monoclinic antimony trisulfide (space group P2$_1$/m) / PBEsol+D3(BJ) (remark: doubtful) / effective mass of electrons: 0.31 mₑ
trigonal TiS$_2$O$_6$ (space group P$\bar{3}$m1), on the lattice of ZrS2O6 / HSE06+D3(BJ) / calculated E$_g$: 2.83 eV
monoclinic O$_2$IF (space group Cc) / r²SCAN+D3(BJ) (remark: doubtful: two programs disagree under rev-vdW-DF2) / calculated E$_g$: 3.49 eV
Hg2Zn3S3Te2 (space group R3m) / DFT (PBEsol) / E$_f$: -0.38 eV atom⁻¹